Calculated properties

With transition-state theory on PBEsol with r²SCAN+rVV10's prefactor, we obtain for a single Mg adatom at a B step (with a triangular microfacet) of Cu(111) (remark: the same calculation in r2SCAN+rVV10 missed its lab check on barriers; the prefactor is assumed, and may be tenfold off) a step-edge exchange rate per path for adatom descent at 25 °C of 1.1e+07 s⁻¹, a step-edge exchange rate per path for adatom descent at 100 °C of 1.3e+08 s⁻¹, a step-edge exchange rate per path for adatom descent at 250 °C of 2e+09 s⁻¹ and a step-edge exchange rate per path for adatom descent at 400 °C of 9.3e+09 s⁻¹.
With transition-state theory on r²SCAN+rVV10 with PBEsol's prefactor, we obtain for a single In adatom at a B step (with a triangular microfacet) of Pd(111) (remark: this method missed its lab check on barriers; the slab's magnetism may be an artefact; the prefactor is assumed, and may be tenfold off) a step-edge exchange rate per path for adatom descent at 25 °C of 5.7e+06 s⁻¹, a step-edge exchange rate per path for adatom descent at 100 °C of 6.9e+07 s⁻¹, a step-edge exchange rate per path for adatom descent at 250 °C of 1.2e+09 s⁻¹ and a step-edge exchange rate per path for adatom descent at 400 °C of 5.7e+09 s⁻¹.
Calculations on one Zr adatom at the A step of Hf(0001), the step with a square microfacet with transition-state theory on RPBE with PBEsol's prefactor (remark: the same calculation in r2SCAN+rVV10 missed its lab check on barriers; the slab's magnetism may be an artefact; the prefactor is assumed, and may be tenfold off) yield a step-edge exchange rate per path for adatom descent at 25 °C of 16 s⁻¹, a step-edge exchange rate per path for adatom descent at 100 °C of 2900 s⁻¹, a step-edge exchange rate per path for adatom descent at 250 °C of 1.1e+06 s⁻¹ and a step-edge exchange rate per path for adatom descent at 400 °C of 3.1e+07 s⁻¹.